crystal; symmetry; case; method; remark; result
intermetallic CoAgAl6; #187; -; MACE-MPA-0 (machine-learned potential); -; "elastic modulus C11 4.87 GPa; elastic modulus C12 227.2 GPa; elastic modulus C13 41.97 GPa; elastic modulus C33 158.6 GPa; elastic modulus C44 9.01 GPa"
Na2Zn2GeSn; #187; in the Sr2Zn2GeSn lattice; PET-OMat-S (machine-learned potential); -; "elastic modulus C11 45.29 GPa; elastic modulus C12 22.22 GPa; elastic modulus C13 14.25 GPa; elastic modulus C33 -0.37 GPa; elastic modulus C44 4.89 GPa"
NaIn3P2Te2; P-4m2; on the lattice of AgIn3P2Te2; N12; -; "elastic modulus C11 87.86 GPa; elastic modulus C12 26.91 GPa; elastic modulus C13 45.43 GPa; elastic modulus C33 67.39 GPa; elastic modulus C44 -9.99 GPa"
intermetallic RuNi3Rh3Al; #160; -; SevenNet-0 (machine-learned potential); -; "elastic modulus C11 337.5 GPa; elastic modulus C12 204.1 GPa; elastic modulus C13 147.2 GPa; elastic modulus C33 331.6 GPa; elastic modulus C44 23.30 GPa"
intermetallic PdPt6; #166; -; PET-OMat-S (machine-learned potential); -; "elastic modulus C11 348.0 GPa; elastic modulus C12 190.9 GPa; elastic modulus C13 131.6 GPa; elastic modulus C33 409.2 GPa; elastic modulus C44 19.44 GPa"
zinc-blende PbTe; -; -; DFT (LDA); doubtful: the cell is unstable against strain in DFT; "elastic modulus C11 30.96 GPa; elastic modulus C12 30.15 GPa; elastic modulus C44 -8.12 GPa"
mercury tungsten oxide HgWO4; #88; -; MACE-MPA-0 (machine-learned potential); doubtful: the cell is unstable against strain in DFT; "elastic modulus C11 88.61 GPa; elastic modulus C12 71.74 GPa; elastic modulus C13 85.01 GPa; elastic modulus C33 103.2 GPa; elastic modulus C44 -15.90 GPa"
rock-salt InAs; Fm-3m; -; DFT (PBEsol); doubtful; elastic modulus C11 153.9 GPa
ordered Sn0.5Si0.5C6; #160; -; PET-OMat-S (machine-learned potential); -; "elastic modulus C11 585.5 GPa; elastic modulus C12 87.95 GPa; elastic modulus C13 39.55 GPa; elastic modulus C33 85.13 GPa; elastic modulus C44 -626.3 GPa"
intermetallic BaLa2Cu; #166; -; PET-OMat-S (machine-learned potential); doubtful: it relaxed to a cell whose proportions differ from the given one's by over 8%; "elastic modulus C11 21.89 GPa; elastic modulus C12 15.00 GPa; elastic modulus C13 14.40 GPa; elastic modulus C33 30.74 GPa; elastic modulus C44 5.76 GPa"
intermetallic PtPdLiGa; #99; -; PET-OMAD-S (machine-learned potential); doubtful: the cell is unstable against strain in DFT; "elastic modulus C11 95.79 GPa; elastic modulus C12 169.2 GPa; elastic modulus C13 104.5 GPa; elastic modulus C33 193.0 GPa; elastic modulus C44 64.35 GPa"
intermetallic Ti5Ir4Al; #123; -; PET-OMat-S (machine-learned potential); -; "elastic modulus C11 148.6 GPa; elastic modulus C12 259.0 GPa; elastic modulus C13 125.3 GPa; elastic modulus C33 304.2 GPa; elastic modulus C44 68.87 GPa"
cadmium hafnium nitride CdHfN2; #156; in the ZnHfN2 lattice; DFT (PBEsol); -; "elastic modulus C11 465.7 GPa; elastic modulus C12 213.2 GPa; elastic modulus C13 243.2 GPa; elastic modulus C33 489.5 GPa; elastic modulus C44 -107.0 GPa"
intermetallic NiMo; #221; -; DFT (PBEsol); doubtful: the cell is unstable against strain in DFT; "elastic modulus C11 120.9 GPa; elastic modulus C12 324.5 GPa; elastic modulus C44 89.95 GPa"
mercury iridium fluoride HgIrF6; #148; -; DFT (r2SCAN); -; "elastic modulus C11 26.74 GPa; elastic modulus C12 35.65 GPa; elastic modulus C13 29.25 GPa; elastic modulus C33 52.08 GPa; elastic modulus C44 2.51 GPa; maximum spin magnetic moment on a single atom 0.601 Bohr magnetons"
intermetallic TiIr2Ga; #225; -; GAM; doubtful: the cell is unstable against strain in DFT; "elastic modulus C11 104.7 GPa; elastic modulus C12 275.2 GPa; elastic modulus C44 136.7 GPa"